DFT (PBE) gives Li5InP [P4/mmm] (on the lattice of Pd5InP) an average nearest-neighbor distance of 2.497 angstrom and an average Li-site bond length (first coordination sphere) of 2.705 angstrom.
DFT (PBEsol) gives TiVSi4 [Amm2, #38] a ΔHf of -0.5 eV per atom.